Relaxed structures from a DFT study of the reaction W(CO)5* → W(CO)4* + CO* (further dissociation; following W(CO)6 → W(CO)5* + CO*; the grafted W is bonded to four Pt of the surface) on bare Pt(111)

They can include metastable forms and reference structures, such as a clean host or a free molecule. Learned potentials proposed many of the starting structures, and made any amorphous part.

A slab (C6O6Pt64W), relaxed in r2SCAN+rVV10 with the first 32 atoms held:
77
Lattice="11.1024 0 0 -5.5512 9.615 0 0 0 25" pbc="T T F"
Pt 0 1.603 6
Pt 2.776 1.603 6
Pt 5.551 1.603 6
Pt 8.327 1.603 6
Pt -1.388 4.006 6
Pt 1.388 4.006 6
Pt 4.163 4.006 6
Pt 6.939 4.006 6
Pt -2.776 6.41 6
Pt 0 6.41 6
Pt 2.776 6.41 6
Pt 5.551 6.41 6
Pt -4.163 8.814 6
Pt -1.388 8.814 6
Pt 1.388 8.814 6
Pt 4.163 8.814 6
Pt 1.388 0.801 8.266
Pt 4.163 0.801 8.266
Pt 6.939 0.801 8.266
Pt 9.715 0.801 8.266
Pt 0 3.205 8.266
Pt 2.776 3.205 8.266
Pt 5.551 3.205 8.266
Pt 8.327 3.205 8.266
Pt -1.388 5.609 8.266
Pt 1.388 5.609 8.266
Pt 4.163 5.609 8.266
Pt 6.939 5.609 8.266
Pt -2.776 8.012 8.266
Pt 0 8.012 8.266
Pt 2.776 8.012 8.266
Pt 5.551 8.012 8.266
Pt 2.756 0.016 10.512
Pt 5.565 0.003 10.486
Pt -1.404 2.44 10.528
Pt 1.381 2.429 10.488
Pt 4.18 2.411 10.475
Pt 6.967 2.409 10.52
Pt -0.043 4.823 10.526
Pt 2.77 4.833 10.49
Pt 5.58 4.806 10.492
Pt 1.362 7.232 10.499
Pt 4.151 7.25 10.53
Pt 8.374 0.023 10.59
Pt 11.091 0.009 10.564
Pt -2.788 4.853 10.577
Pt -4.174 7.236 10.571
Pt -1.438 7.217 10.565
Pt 5.444 6.34 12.745
Pt 5.539 1.614 12.773
Pt 0.016 1.692 12.764
Pt 2.812 1.741 12.761
Pt 4.14 4.022 12.757
Pt 1.356 4.078 12.784
Pt 2.715 6.439 12.782
Pt -0.024 6.462 12.805
Pt -1.335 8.878 12.773
Pt 1.4 8.851 12.801
Pt 8.344 1.601 12.916
Pt 6.899 4.024 12.869
Pt -1.388 4.095 12.915
Pt -4.072 9.031 12.869
Pt -2.849 6.543 13.06
Pt 4.197 8.813 13.075
C 8.313 3.229 14.207
W 6.189 7.577 14.911
C -3.902 9.391 15.026
C -3.041 6.645 15.225
C 4.346 8.625 15.196
O 8.283 3.243 15.387
O 2.168 0.697 15.515
C 5.256 5.857 15.512
O -2.172 6.258 15.895
O 3.528 9.069 15.898
O 4.752 4.932 15.956
C 6.291 7.906 16.926
O 6.36 8.126 18.036

A slab (C6O6Pt64W), relaxed in r2SCAN+rVV10 with the first 32 atoms held:
77
Lattice="11.1024 0 0 -5.5512 9.615 0 0 0 25" pbc="T T F"
Pt 0 1.603 6
Pt 2.776 1.603 6
Pt 5.551 1.603 6
Pt 8.327 1.603 6
Pt -1.388 4.006 6
Pt 1.388 4.006 6
Pt 4.163 4.006 6
Pt 6.939 4.006 6
Pt -2.776 6.41 6
Pt 0 6.41 6
Pt 2.776 6.41 6
Pt 5.551 6.41 6
Pt -4.163 8.814 6
Pt -1.388 8.814 6
Pt 1.388 8.814 6
Pt 4.163 8.814 6
Pt 1.388 0.801 8.266
Pt 4.163 0.801 8.266
Pt 6.939 0.801 8.266
Pt 9.715 0.801 8.266
Pt 0 3.205 8.266
Pt 2.776 3.205 8.266
Pt 5.551 3.205 8.266
Pt 8.327 3.205 8.266
Pt -1.388 5.609 8.266
Pt 1.388 5.609 8.266
Pt 4.163 5.609 8.266
Pt 6.939 5.609 8.266
Pt -2.776 8.012 8.266
Pt 0 8.012 8.266
Pt 2.776 8.012 8.266
Pt 5.551 8.012 8.266
Pt 5.554 0.002 10.48
Pt 8.347 0.044 10.531
Pt -1.38 2.414 10.523
Pt 1.402 2.417 10.496
Pt 4.168 2.402 10.483
Pt 6.958 2.43 10.543
Pt -0.009 4.804 10.522
Pt 2.79 4.845 10.531
Pt 5.593 4.794 10.522
Pt -4.148 7.217 10.547
Pt 1.411 7.22 10.523
Pt 4.154 7.228 10.494
Pt -2.765 4.825 10.576
Pt -1.392 7.199 10.552
Pt -5.533 9.595 10.559
Pt -2.798 9.6 10.559
Pt 5.51 6.37 12.718
Pt 0.062 1.619 12.764
Pt 2.81 1.642 12.796
Pt 5.541 1.607 12.786
Pt 1.427 4.027 12.794
Pt 4.182 3.962 12.772
Pt 0.082 6.427 12.798
Pt -1.314 8.847 12.793
Pt 1.383 8.864 12.778
Pt 8.342 1.6 12.896
Pt -1.306 4.031 12.893
Pt -2.669 6.453 12.937
Pt 4.149 8.864 12.874
Pt 6.943 4.034 12.985
Pt 2.765 6.414 12.999
Pt -4.088 8.858 13.005
C 4.225 7.251 14.128
C 8.446 3.163 14.227
W 6.787 6.842 15.005
C -4.291 8.991 15.046
C -2.366 6.473 15.276
O 4.542 7.271 15.32
O 8.498 3.16 15.408
O 1.165 0.343 15.693
C 6.184 5.039 15.749
O -1.308 6.291 15.719
O 5.762 4.122 16.281
C -3.956 7.29 16.951
O -3.689 7.567 18.022

A slab (C6O6Pt64W), relaxed in r2SCAN+rVV10 with the first 32 atoms held:
77
Lattice="11.1024 0 0 -5.5512 9.615 0 0 0 25" pbc="T T F"
Pt 0 1.603 6
Pt 2.776 1.603 6
Pt 5.551 1.603 6
Pt 8.327 1.603 6
Pt -1.388 4.006 6
Pt 1.388 4.006 6
Pt 4.163 4.006 6
Pt 6.939 4.006 6
Pt -2.776 6.41 6
Pt 0 6.41 6
Pt 2.776 6.41 6
Pt 5.551 6.41 6
Pt -4.163 8.814 6
Pt -1.388 8.814 6
Pt 1.388 8.814 6
Pt 4.163 8.814 6
Pt 1.388 0.801 8.266
Pt 4.163 0.801 8.266
Pt 6.939 0.801 8.266
Pt 9.715 0.801 8.266
Pt 0 3.205 8.266
Pt 2.776 3.205 8.266
Pt 5.551 3.205 8.266
Pt 8.327 3.205 8.266
Pt -1.388 5.609 8.266
Pt 1.388 5.609 8.266
Pt 4.163 5.609 8.266
Pt 6.939 5.609 8.266
Pt -2.776 8.012 8.266
Pt 0 8.012 8.266
Pt 2.776 8.012 8.266
Pt 5.551 8.012 8.266
Pt 8.346 0.027 10.529
Pt -1.398 2.425 10.525
Pt 1.384 2.414 10.497
Pt 4.168 2.405 10.485
Pt 6.953 2.41 10.526
Pt -0.033 4.819 10.542
Pt 2.772 4.817 10.496
Pt 5.578 4.8 10.514
Pt -1.406 7.21 10.549
Pt 1.363 7.214 10.514
Pt 4.163 7.226 10.519
Pt -5.543 9.613 10.53
Pt -2.777 9.605 10.535
Pt -0.012 9.607 10.511
Pt -2.779 4.834 10.571
Pt -4.152 7.209 10.565
Pt 0.027 1.634 12.781
Pt 5.523 1.6 12.777
Pt 2.788 1.652 12.78
Pt 1.376 4.031 12.788
Pt 4.15 4.002 12.77
Pt 2.741 6.42 12.78
Pt 5.494 6.363 12.8
Pt 1.427 8.848 12.776
Pt 8.327 1.584 12.911
Pt -1.371 4.012 12.906
Pt 6.902 4.021 12.895
Pt 0.008 6.416 12.9
Pt 4.16 8.83 12.886
Pt -4.162 8.91 12.869
Pt -1.368 8.86 12.886
Pt -2.822 6.47 13
C 8.313 3.209 14.217
C -1.333 7.261 14.243
W 5.839 7.724 14.966
O 8.308 3.226 15.397
O -1.283 7.304 15.421
C -4.072 9.321 15.406
C 4.614 6.222 15.634
O 2.115 0.56 15.836
C 4.495 8.821 15.935
O 3.961 5.415 16.109
C 6.919 6.941 16.467
O 3.71 9.467 16.465
O -3.559 6.466 17.298

A slab (C6O6Pt64W), relaxed in r2SCAN+rVV10 with the first 32 atoms held:
77
Lattice="11.1024 0 0 -5.5512 9.615 0 0 0 25" pbc="T T F"
Pt 0 1.603 6
Pt 2.776 1.603 6
Pt 5.551 1.603 6
Pt 8.327 1.603 6
Pt -1.388 4.006 6
Pt 1.388 4.006 6
Pt 4.163 4.006 6
Pt 6.939 4.006 6
Pt -2.776 6.41 6
Pt 0 6.41 6
Pt 2.776 6.41 6
Pt 5.551 6.41 6
Pt -4.163 8.814 6
Pt -1.388 8.814 6
Pt 1.388 8.814 6
Pt 4.163 8.814 6
Pt 1.388 0.801 8.266
Pt 4.163 0.801 8.266
Pt 6.939 0.801 8.266
Pt 9.715 0.801 8.266
Pt 0 3.205 8.266
Pt 2.776 3.205 8.266
Pt 5.551 3.205 8.266
Pt 8.327 3.205 8.266
Pt -1.388 5.609 8.266
Pt 1.388 5.609 8.266
Pt 4.163 5.609 8.266
Pt 6.939 5.609 8.266
Pt -2.776 8.012 8.266
Pt 0 8.012 8.266
Pt 2.776 8.012 8.266
Pt 5.551 8.012 8.266
Pt 5.556 0.011 10.478
Pt 8.36 0.027 10.549
Pt -1.383 2.409 10.528
Pt 1.386 2.404 10.49
Pt 4.164 2.407 10.491
Pt 6.953 2.415 10.524
Pt -2.773 4.812 10.544
Pt -0.019 4.8 10.52
Pt 2.785 4.821 10.492
Pt 5.581 4.802 10.516
Pt -1.397 7.214 10.503
Pt 1.391 7.222 10.493
Pt -2.81 9.609 10.534
Pt 4.171 7.244 10.561
Pt 6.932 7.215 10.552
Pt 5.545 9.587 10.627
Pt 5.517 1.606 12.779
Pt 0.074 1.65 12.785
Pt 2.803 1.664 12.786
Pt 1.398 4.029 12.786
Pt 4.169 4.013 12.788
Pt -2.729 6.446 12.828
Pt 0.018 6.422 12.785
Pt 2.743 6.39 12.781
Pt 5.498 6.364 12.823
Pt -1.343 8.841 12.763
Pt 1.355 8.832 12.763
Pt 8.309 1.625 12.87
Pt -1.34 4.042 12.899
Pt 6.921 4.023 12.923
Pt 4.158 8.843 13.006
Pt -4.082 8.873 12.987
C 8.377 3.199 14.212
C 3.728 9.004 14.788
W 6.731 7.026 14.989
C -3.683 8.986 15.115
O 8.394 3.191 15.393
O 2.238 0.337 15.651
C 6.094 5.283 15.841
C -2.623 6.52 15.762
O 3.418 9.141 15.878
O -1.601 6.229 16.197
O 5.715 4.367 16.407
C 5.984 7.68 16.73
O 5.563 8.075 17.719

A slab (C6O6Pt64W), relaxed in r2SCAN+rVV10 with the first 32 atoms held:
77
Lattice="11.1024 0 0 -5.5512 9.615 0 0 0 25" pbc="T T F"
Pt 0 1.602 6
Pt 2.776 1.602 6
Pt 5.551 1.602 6
Pt 8.327 1.602 6
Pt -1.388 4.006 6
Pt 1.388 4.006 6
Pt 4.163 4.006 6
Pt 6.939 4.006 6
Pt -2.776 6.41 6
Pt 0 6.41 6
Pt 2.776 6.41 6
Pt 5.551 6.41 6
Pt -4.163 8.814 6
Pt -1.388 8.814 6
Pt 1.388 8.814 6
Pt 4.163 8.814 6
Pt 1.388 0.801 8.266
Pt 4.163 0.801 8.266
Pt 6.939 0.801 8.266
Pt 9.715 0.801 8.266
Pt 0 3.205 8.266
Pt 2.776 3.205 8.266
Pt 5.551 3.205 8.266
Pt 8.327 3.205 8.266
Pt -1.388 5.609 8.266
Pt 1.388 5.609 8.266
Pt 4.163 5.609 8.266
Pt 6.939 5.609 8.266
Pt -2.776 8.012 8.266
Pt 0 8.012 8.266
Pt 2.776 8.012 8.266
Pt 5.551 8.012 8.266
Pt 1.369 2.401 10.499
Pt 4.157 2.406 10.493
Pt 6.952 2.391 10.537
Pt -0.025 4.791 10.522
Pt 2.763 4.813 10.502
Pt 5.54 4.814 10.495
Pt 8.318 4.813 10.541
Pt -1.411 7.198 10.532
Pt 1.382 7.213 10.488
Pt 4.165 7.225 10.526
Pt -2.788 9.612 10.498
Pt -0.003 9.607 10.496
Pt 5.548 9.613 10.541
Pt 8.344 0.03 10.553
Pt 9.683 2.424 10.601
Pt -4.149 7.193 10.571
Pt 0.026 1.633 12.808
Pt 2.757 1.601 12.788
Pt 5.485 1.595 12.774
Pt 1.395 4.003 12.793
Pt 4.127 4.003 12.793
Pt 6.834 4.007 12.763
Pt 0.033 6.435 12.778
Pt 2.741 6.392 12.802
Pt -4.14 8.827 12.842
Pt -1.398 8.828 12.782
Pt 1.364 8.784 12.775
Pt -1.384 4.031 12.945
Pt 5.506 6.384 12.864
Pt 4.162 8.775 12.872
Pt 8.31 1.588 12.965
Pt -2.796 6.411 12.979
C -2.04 5.225 14.4
C 8.177 1.615 14.794
W 5.666 8.001 14.977
O -2.051 5.208 15.57
O 8.1 1.629 15.932
C 5.688 6.233 15.926
C 3.884 7.978 15.917
C 0.086 0.129 16.01
C -3.682 8.063 15.982
O 5.699 5.213 16.444
O 2.865 7.991 16.438
O -2.692 8.145 16.547
O 0.069 1.108 16.601
